Relaxed structures from a DFT study of the recoil ejection of F from the surface of initially bare monoclinic HfO2(-111), then modified (added HF: 1.5 per nm²)

They can include metastable forms, forms that only their symmetry keeps from distorting, and reference structures, such as a clean host or a free molecule. Many lattices were held, and may come from another functional. Learned potentials proposed many of the starting structures, and made any amorphous part.

A slab (2 F, 2 H, 36 Hf and 72 O atoms), relaxed in r2SCAN with the first 36 atoms held:
112
Lattice="11.8704 0 0 -4.9449 11.0328 0 0 0 23.5" pbc="T T F"
O 7.925 3.174 2
O 2.319 6.852 2
O -3.286 10.529 2
O 10.59 0.415 2.448
O 4.985 4.093 2.448
O -0.62 7.771 2.448
O 4.385 0.5 2.553
O -1.22 4.177 2.553
O 5.045 7.855 2.553
O 8.164 0.628 2.949
Hf 9.442 2.306 2.904
O 2.559 4.306 2.949
Hf 3.837 5.984 2.904
O -3.046 7.983 2.949
Hf -1.768 9.662 2.904
O 1.771 1.988 3.135
O 8.036 5.665 3.135
O 2.431 9.343 3.135
Hf 3.791 2.556 3.16
Hf -1.815 6.234 3.16
Hf 4.451 9.911 3.16
Hf 6.25 0.095 3.445
Hf 0.579 0.316 3.425
Hf 0.645 3.773 3.445
Hf 6.844 3.994 3.425
Hf 6.91 7.45 3.445
Hf 1.239 7.671 3.425
O 5.826 2.099 3.943
O 0.221 5.776 3.943
O 6.486 9.454 3.943
O -0.571 2.208 4.154
O 5.695 5.886 4.154
O 0.089 9.564 4.154
O 8.513 3.061 4.492
O 2.908 6.738 4.492
O -2.697 10.416 4.492
O 3.736 2.907 5.118
O -1.868 6.574 5.116
O 4.39 10.246 5.135
O 6.642 0.16 5.5
O 1.029 3.838 5.487
O 7.293 7.545 5.488
O 0.233 0.272 5.725
O 6.49 3.945 5.73
O 0.901 7.64 5.72
Hf 5.497 2.03 6.031
Hf -0.101 5.696 6.027
Hf 6.129 9.381 6.023
O 4.225 0.425 6.181
O -1.376 4.107 6.223
O 4.871 7.783 6.202
Hf -0.302 2.25 6.28
Hf 5.996 5.928 6.271
Hf 0.368 9.601 6.265
O 9.64 1.669 6.534
Hf 8.525 3.528 6.487
Hf 2.929 7.174 6.495
Hf -2.667 10.889 6.452
O 4.068 5.35 6.59
O -1.572 9.051 6.554
Hf 2.762 3.792 6.73
Hf -2.838 7.44 6.72
Hf 8.37 0.113 6.765
O 1.763 1.84 7.049
O 8.054 5.52 7.021
O 2.434 9.173 7.082
O 1.632 5.603 7.226
O 7.233 1.915 7.266
O -3.982 9.293 7.269
O 4.445 2.826 7.594
O -1.072 6.639 7.568
O 5.184 10.256 7.632
O 6.095 6.51 8.243
O -0.266 2.622 8.316
O 0.422 10.067 8.306
O 8.895 3.552 8.561
O -2.351 10.96 8.568
O 3.173 7.242 8.65
O 2.419 3.693 8.83
O -3.122 7.382 8.824
O 8.014 0 8.864
Hf 1.471 1.752 9.204
O 6.434 3.826 9.211
Hf 2.174 9.066 9.221
Hf 7.688 5.438 9.328
Hf -3.578 9.366 9.319
Hf 7.644 2.048 9.447
Hf 4.503 3.259 9.531
O -0.011 5.09 9.502
Hf 2.001 5.648 9.507
Hf -1.104 6.86 9.528
Hf 5.179 10.57 9.591
O 0.3 0.138 9.658
O 0.873 7.495 9.713
Hf -1.323 3.486 9.813
Hf 5.126 7.129 9.834
Hf -0.596 10.892 9.788
O 5.721 1.483 9.88
O 6.419 8.841 9.872
O 9.702 1.493 10.043
O 4.075 5.249 10.027
O -1.711 9.088 10.23
O 3.262 1.675 10.257
O -2.309 5.386 10.272
O 3.947 9.019 10.281
O 6.617 6.239 10.742
O 0.414 2.722 10.835
O 0.997 9.961 10.858
F 8.153 3.171 11.051
H 0.92 3.397 11.323
F 1.795 5.273 11.42
H 0.768 9.265 11.489
